At the PBEsol level, ordered In$_{0.5}$Ga$_{0.5}$N (Pmc2$_{1}$, No. 26) shows a heat of formation of -0.26 eV per atom.